Computed values

Compound, Case, Method, Remark, Result
Ge on Si's site near the interface of pseudomorphic Si0.5Ge0.5 on Si(001), "2.0 Å into the Si from interface 1, at a site bonded to 4 Si, Fermi level at the VBM of Si0.5Ge0.5, against Ge and Si", HSE06, one site in one model; not checked against measurements, formation energy (q = 0) 0.03 eV
CH2CHCC adsorbed on Al/Ru-terminated RuAl(110), -, optB88-vdW//rev-vdW-DF2, the same calculation in rev-vdW-DF2 missed its lab check, reaction energy of formation from gaseous CH4 and gaseous H2 4.33 eV